a-InGaZnO (In:Ga:Zn = 2:1:3), 36 Zn atoms, defect-free quenched configuration #5; DFT-r2SCAN (remark: not checked against measurements; a learned potential made the glass); mean initial-state Zn 1s binding-energy shift (of the 29 bonded to 4 O, relative to the mean of all) -0.01 eV; mean initial-state Zn 1s binding-energy shift (of the 6 bonded to 5 O, relative to the mean of all) -0.11 eV